First-principles data

| crystal | space group | system | method | remark | density of states N(E) averaged over approximately EF ± 0.4 eV [states/eV per atom] |
|---|---|---|---|---|---|
| triclinic SrMg11Pt | No. 2 | - | DFT (PBEsol) | - | 0.495 |
| tetragonal CuAuO2 | No. 98 | point defect Pb_Au, 1-in-8 replacement | HISS | doubtful: the cell isn't fully relaxed | 0.226 |
| hexagonal Zr3V2Ge3 | No. 193 | point defect v_V^{×}, calculated in a cell of 32 atoms | DFT (PBEsol) | - | 0.643 |
| trigonal Ba2Mg6Ge3 | No. 157 | - | DFT (PBEsol) | - | 0.394 |